Computed values

Y-Au-Zn compound Y$_{4}$Au$_{3}$Zn (Pmm2, No. 25), v$_\text{Zn}^{×}$ defect, relative to the pure elements, supercell of 32 atoms / DFT-r2SCAN / formation energy E$_{f}$: 1.13 eV
CsInVCl$_{6}$ (cesium indium vanadium chloride) (P312, No. 149), (11$\bar{2}$0) surface, slab thickness = 6.5 Å / DFT-r2SCAN (remark: not the ground state) / average nearest-neighbor distance ⟨d$_{NN}$⟩: 2.505 Å / z$_{max}$ − z$_{min}$ of the slab's atomic positions: 6.597 Å / minimum distance between any two atoms: 2.329 Å
Pd-Au-Sn compound PdAuSn (I4mm, No. 107) / MACE-MPA-0 (machine-learned potential) / elastic constant C$_{44}$: 20.57 GPa / VRH Poisson's ratio: 0.405
ordered Mg$_{0.5}$Zn$_{0.5}$Hf$_{0.5}$Zr$_{0.5}$(110) surface (P4mm, No. 99), slab thickness = 6.5 Å / r2SCAN+SOC / surface energy: 1.57 J/m2
Fe$_{3}$Si$_{4}$ (iron silicide) (C2/m, No. 12), (010) surface, slab thickness = 5.4 Å / PBEsol+DMFT / largest paramagnetic-state d-shell local moment at long times: 1.728 μB / max. d-shell μ$_{inst}$: 2.250 μB / quasiparticle mass enhancement 1/Z: 3.318
MgCr$_{2}$Te$_{4}$ (magnesium chromium telluride) (Fd$\bar{3}$m, No. 227), Cu$_\text{i}^{×}$ defect, relative to the pure elements, supercell of 28 atoms / MACE-MPA-0 (machine-learned potential) / formation energy E$_{f}$: 0.37 eV
ordered WS$_{0.5}$Se$_{1.5}$ (P3m1, No. 156) / HSEsol / theoretical largest gap near E$_{F}$: 1.101 eV / theoretical energy gap between occupied and unoccupied states: 1.101 eV
Ga5N3S3 (Pmm2) / PET-OMAD-S (machine-learned potential) / B$_{0}$: 101 GPa
Pt-Cu-Al compound PtCuAl$_{2}$ (Fm$\bar{3}$m, No. 225), v$_\text{Pt}^{×}$ defect, periodic cell with 32 atoms / DFT-r2SCAN / D(E) averaged from about 0.4 eV below to about 0.4 eV above E$_{F}$: 0.221 states/eV per atom
ordered Cu$_{2}$MgSi$_{0.5}$Ge$_{0.5}$Se$_{1.5}$S$_{2.5}$ (Cm, No. 8) / PET-OMAD-S+D3(BJ) (machine-learned potential) / Hill-averaged shear modulus G$_{H}$: 23.77 GPa / VRH-averaged elastic modulus E: 64.81 GPa / ω$_{max}$(Γ) of the simulation cell: 500.6 cm^-1 / energy relative to the composition-weighted average of Cu$_{4}$Mg$_{2}$SiGeS$_{8}$ and Cu$_{4}$Mg$_{2}$SiGeSe$_{8}$ in their Amm2 forms: 2.124 meV atom⁻¹ / VRH Poisson's ratio: 0.363 / longitudinal wave velocity of the polycrystalline aggregate: 5.037 km s⁻¹
Pd-Au-Zn compound PdAu$_{2}$Zn$_{2}$ (R$\bar{3}$m, No. 166), (0001) surface, slab thickness = 9.5 Å / DFT-PBEsol / theoretical bandgap energy: 0.00 eV
Al$_{3}$PAs$_{2}$ (Imm2, No. 44) / DFT-PBEsol / B$_{0}$: 77 GPa
MnPtGe (manganese platinum germanide) (P$\bar{6}$m2, No. 187) / MACE-MPA-0 (machine-learned potential) / heat of formation: -0.32 eV atom⁻¹
WTaS$_{2}$Te$_{2}$ (P$\bar{6}$m2, No. 187), Bi$_\text{Te}$ defect, 1/8 substitution / vdW-DF / D(E) averaged from about 0.4 eV below to about 0.4 eV above E$_{F}$: 0.500 states/eV per atom
ordered Sc$_{4}$AsSe$_{2.5}$S$_{0.5}$ (Immm, No. 71) / DFT-PBEsol / D(E) averaged from about 0.4 eV below to about 0.4 eV above E$_{F}$: 0.502 states/eV per atom / energy relative to the composition-weighted average of Sc$_{4}$AsSe$_{3}$ and Sc$_{4}$AsS$_{3}$ in their Cmmm forms: 10.45 meV atom⁻¹
Y-Sc-Ir compound YSc$_{2}$Ir$_{3}$ (P4/mmm, No. 123) / DFT-HSE06 (remark: doubtful) / D(E) averaged from about 0.2 eV below to about 0.2 eV above E$_{F}$: 0.175 states/eV per atom